Within r2SCAN+rVV10, MgHfSe2 [P63/mmc] is found to have a shear modulus of 58 GPa and a Young's modulus of 145 GPa.
Within r2SCAN+rVV10, trigonal K3C4S [#164] is found to have a shear modulus of 25 GPa and a Young's modulus of 62 GPa.